First-principles data

GGA-PBE gives the (010) surface of CaV<sub>2</sub>O<sub>6</sub> (C2/m, No. 12) (3.7 Å thick layer) a surface energy of 0.34 J/m².